First-principles data

Within HSE06+D3(BJ), HgSiNP [P3m1] (uniaxial [11-20] strain of -1.5%) is found to have a computed smallest direct gap of 0.838 eV.